Computed values

Q: What does r²SCAN give for In₂GaAsSb₂ in #6?
A: The V/N is 30.8 Å³/atom.

Q: What does DFT-LDA give for ScPO₄ in #82?
A: The compression modulus is 98 GPa.

Q: What does GGA-PBEsol give for Er in Fm-3m (-0.8% uniaxial strain along [001])?
A: The density of states within about 0.2 eV of the Fermi energy is 8.746 states/eV per atom, the degree of spin polarisation around EF is -87.08 %, the largest local spin magnetic moment μ_spin is 2.338 μ_B, the energy relative to the unstrained structure is 0.101 meV per atom and the uniaxial stress σ (positive in tension) is -0.109 GPa.
Experimentally, unstrained Er (phase not stated) has an ordered moment of 9 μB (for Er, 4.2 K, neutron diffraction).

Task: estimate the GGA-PBEsol result for SmNd in #194.
Answer: V/N 32.2 Å³/atom